First-principles data

monoclinic Ga2O3, Se_O, 4i Wyckoff site, 3 Ga neighbours, mean distance 1.91 Å / DD-RSH-CAM (remark: the host's gap may be too wide) / (+2/+4) charge transition level above the VBM 2.32 eV / (+2/+4) charge transition level below the CBM 3.43 eV / (0/+2) charge transition level above the VBM 2.73 eV / (0/+2) charge transition level below the CBM 3.02 eV
the gas-phase reaction Ni(CO)4 → Ni(CO)3 + CO / r2SCAN+rVV10//PBE0-D3(BJ) (remark: the same calculation in ωB97M-V missed its lab check) / enthalpy of reaction at 298 K 139.3 kJ/mol
cleavage of the Si–C bond in Si(CH2SiH3)2F-CH2SiH3 (model cluster for SiC or SiCO) by aqueous OH⁻, explicit solvation by 3 further H2O, 1 mol dm⁻³ etchant, by an associative mechanism / PBE0-D3(BJ)/SMD//B3LYP-D4 (remark: this method missed its lab check) / ΔG‡ at 25 °C (maximum rise in G from the reactants or any prior minimum) 108.6 kJ/mol / log10 of the pseudo-first-order Eyring rate constant per bond in s⁻¹ at 25 °C and 1 mol/L etchant -6.2
a-TiO2 (4.1 OH/nm²), H2O adsorbed on a full inhibitor layer of ethanol (bound by EtOH + OH* → C2H5O* + H2O; 4.1 per nm²), slab cell with a surface area of 1.46 nm² / transition-state theory on optB88-vdW//r2SCAN+rVV10 (remark: r2SCAN+rVV10 missed its lab check on layers' densities and losses; one patch of a glass that a learned potential made) / Arrhenius activation energy Ea,des for desorption of the intact molecule, T = 250 °C 0.68 eV / decadic logarithm of the molecular desorption rate constant in s⁻¹ at 150 °C 8.5 / decadic logarithm of the molecular desorption rate constant in s⁻¹ at 250 °C 10.1 / decadic logarithm of the molecular desorption rate constant in s⁻¹ at 350 °C 11.1 / decadic logarithm of the molecular desorption rate constant in s⁻¹ at 450 °C 11.9
amorphous SiO2 with 4.1 OH per nm², RuO4 adsorbed on a full inhibitor layer of pivalic acid (bound by tBuCOOH + OH* → C5H9O2* + H2O; 2.8 per nm²), 1.45 nm² cell, gas at 10 Pa / transition-state theory on rev-vdW-DF2//r2SCAN+rVV10 (remark: not checked against measurements; one patch of a glass that a learned potential made; the slab has a lower form; with estimated vibrations) / log10 of the equilibrium site occupancy (fraction of sites) by the intact molecule at 250 °C, neglecting reactions -7.9
amorphous Si3N4 with 4.3×10¹⁴ cm⁻² NH2 and 4.3×10¹⁴ cm⁻² NH, MoO2Cl2 adsorbed on a full inhibitor layer of HCOOH (bound by HCOOH + NH2* → CHO2* + NH3; 4.3 per nm²), less one molecule per cell,, slab cell with a surface area of 1.16 nm² / ωB97M-V//r2SCAN+rVV10 (remark: not checked against measurements; one patch of a glass that a learned potential made; the slab has a lower form) / non-dissociative adsorption energy (negative if bound) -1.25 eV
TiAl (space group P4/mmm), slip by 1/6[11-2] on (111), 2% biaxial compressive strain in the plane / PBEsol on r2SCAN geometries (remark: not checked against measurements) / unstable stacking fault energy γ_usf with relaxation only normal to the slip plane 311 mJ/m² / generalised stacking fault energy at complete slip, with relaxation restricted to the normal direction 190 mJ/m²
gas-phase reaction CrO2(NEt2)2 → CrO2(NEt2) + NEt2 / a collision-limit estimate on ωB97M-V//PBE0-D3(BJ) (remark: not checked against measurements; unsure, as CCSD(T) disagrees) / maximum possible log10 k∞ at 200 °C, k∞ in s⁻¹ -1.9 / maximum possible log10 k∞ at 300 °C, k∞ in s⁻¹ 2.0 / maximum possible log10 k∞ at 400 °C, k∞ in s⁻¹ 4.8